compound; symmetry; case; method; result; experiment
RbMgSbBr6; P312, trigonal; -; PET-OMat-S (machine-learned potential); energy of formation -1.33 eV per atom; -
ZrPdIn2; P4/mmm, tetragonal; -; rev-vdW-DF2; bulk modulus 109 GPa; -
CuAl2-type Fe2B; -; at 16 GPa; r2SCAN+rVV10; theoretical band gap 0.00 eV; Fe2B (I4/mcm) at ambient pressure: band gap 0 eV (a metal, no gap)
K2RhO2F; P-3m1; -; DFT (r2SCAN); "density 4.607 g/cm³; mean distance to the nearest neighbour 2.330 Å; lattice constant a 3.268 Å; lattice constant c 9.048 Å; mean distance from the K site to its 6 nearest neighbours 2.605 Å"; -